Compound; Space group; Theory; Remark; Electronic DOS in a window of about ±0.4 eV centered on the Fermi energy [states/eV per atom]
La2Sc2Ge2C; I4/mmm, #139; BEEF-vdW; doubtful: the average over energy may be far from the value at the Fermi level itself, and can even change the other way; 0.340